Calculated properties

According to DFT-PBE, monoclinic LaScTaNbO8 (space group Cm, No. 8) ((1,1) superlattice) has a theoretical band gap of 3.0 eV. At the DFT-PBEsol level, zircon-type BTaO4 shows a theoretical band gap of 3.6 eV. According to DFT-r2SCAN, monoclinic Ga4N2PAs (space group Pm, No. 6) has a theoretical band gap of 0.0 eV. According to DFT-HSE06, a two-dimensional crystal of ordered InSe0.5S0.5 (two monolayers stacked with a 180° twist, selenium above sulfur) has a theoretical band gap of 2.2 eV. According to DFT-r2SCAN, Bi2ScAlO6 (space group R3m) (1 + 1 superlattice) has a theoretical band gap of 3.1 eV. According to PBE0@PBE, rock-salt magnesium sulfide has a theoretical band gap of 4.5 eV. According to DFT (LDA), trigonal hafnium molybdenum nitride HfMoN2 (space group P-3m1, No. 164) has a theoretical band gap of 0.0 eV. According to HSE06@PBE, hexagonal HCaOCl (space group P63mc, No. 186) has a theoretical band gap of 6.8 eV.